DFT results

formula; space group; theory; result; experiment
AlHo4Se2; No. 63; r²SCAN+rVV10; "volumetric mass density 7.87 g/cm3; energy relative to competing phases 41 meV atom⁻¹; DOS at the Fermi level 0.60 per eV per atom"; -
Ba3P14; No. 14; r²SCAN+rVV10; "volumetric mass density 3.30 g/cm3; energy relative to competing phases -7 meV atom⁻¹; cohesive energy E_c 3.94 eV per atom"; -
orthorhombic molybdenum hemicarbide; -; DFT (r2SCAN); "volumetric mass density 9.09 g/cm3; energy relative to competing phases -27 meV atom⁻¹; cohesive energy E_c 6.42 eV per atom; DOS at the Fermi level 0.52 per eV per atom"; "density 9.18 g/cm³ (β, orthorhombic); Mo2C (β, hexagonal, P63/mmc): cohesive energy 7.18 eV per atom (atomization energy from thermochemical data at 298 K)"
BaSbO2I; Cmcm; DFT (r2SCAN); "volumetric mass density 5.58 g/cm3; energy relative to competing phases -50 meV atom⁻¹; cohesive energy E_c 4.37 eV per atom"; -